DFT results

Mg$_3$Zn$_4$S$_5$Se$_2$ [R3m, rhombohedral] / r²SCAN / electron effective mass: 0.21 m_e
BiIn$_3$S$_2$Te$_4$ [R3m, rhombohedral] / HSE06+D3(BJ) / volume: 27.4 Å³/atom
MnP-type PdSi [Pnma, orthorhombic], under uniaxial strain of -1.2% in the [001] direction / LDA / calculated band gap: 0.00 eV [measured: unstrained PdSi (B31, Pnma): band gap = 0 eV (a metal, no gap)]
LiYS$_2$ [P$\bar{3}$m1, trigonal] / WC / formation energy: -1.88 eV/atom